{"formula": "hydroxylated monoclinic HfO2(-111), with 2.3 terminal OH and 2.3 bridging OH per nm²", "case": "C atom (bonded to 3 H and O; one of 3 alike) of intact adsorbed Si(nPr)(OMe)3, coverage 0.76 per nm²", "xc": "PBEsol ΔSCF on r2SCAN+rVV10 geometries", "remark": "not checked against measurements", "core-level C 1s binding-energy shift (relative to C bonded to 3 H and O in gaseous Si(nPr)(OMe)3, a mean over 3 such atoms) [eV]": -0.90}
{"formula": "fluorine-terminated (101) surface of α-cristobalite SiO2 with 4.9 F atoms/nm²", "case": "C atom (bonded to 3 H and N; one of 8 alike) of intact adsorbed Zr(NMe2)4, coverage 0.61 per nm²", "xc": "PBEsol ΔSCF on r2SCAN+rVV10 geometries", "remark": "not checked against measurements; at best metastable, as a reacted form is lower", "C 1s core-level binding-energy shift relative to C bonded to 3 H and N in gaseous Zr(NMe2)4, averaged over 8 such atoms [eV]": 0.49}